First-principles data

r2SCAN predicts that CaAl3Ge [Cm, No. 8] has a heat of formation of -0.26 eV/atom.

HSE06 predicts that Cu7Al [Fm-3m, No. 225] (remark: doubtful: it includes the strain energy of another functional's geometry) has a heat of formation of -0.09 eV/atom.

PBEsol+D3(BJ) predicts that Ba2Au4ZnGaIn2 [C222, No. 21] (remark: doubtful: it includes the strain energy of another functional's geometry) has a heat of formation of -0.51 eV/atom.

r²SCAN+D3(BJ) predicts that HgB2Si8N8 [P-3m1, No. 164] has a heat of formation of 1.17 eV/atom.

r²SCAN+D3(BJ)-ATM+SOC gives Y3Ag2AuCu3In3 [Imm2] a heat of formation of -0.44 eV/atom.

rVV10 predicts that Hf2TiSnSe8 [C2/m, No. 12] has a heat of formation of -0.95 eV/atom.

r2SCAN predicts that Lu2ScInO [P4/mmm, No. 123] has a heat of formation of -1.51 eV/atom.

AM05 predicts that NaGeP [R3m, No. 160] (remark: doubtful: it includes the strain energy of another functional's geometry) has a heat of formation of -0.27 eV/atom.